Simulation summary

Task: estimate the the filling of voids (a learned potential's choice of filling) result for tetragonal Si35C37 (P-4m2) (element: Cu).
Answer: copper atoms accommodated per host formula unit 8